Simulation summary

| Compound | Symmetry | Functional | Remark | Enthalpy of mixing ΔH_mix from the Pnma end members CdPtSi and CdPtGe [meV/atom] |
|---|---|---|---|---|
| Cd2Pt2SiGe | Pmc21 | OFR2 | doubtful: it includes the strain energy of another functional's geometry | -0.847 |